YScInN3 (Imm2, #44) by PBEsol => volume 13 Å³/atom
Bi2Te2Se (P2/m, #10) by PBE+D3(BJ) => volume 32 Å³/atom
HfNbCP (P4/mmm, #123) by vdW-DF-cx => volume 14 Å³/atom
Zr5ScVTe2 (Amm2) by PET-MAD-S 1.6 (machine-learned potential) => volume 22 Å³/atom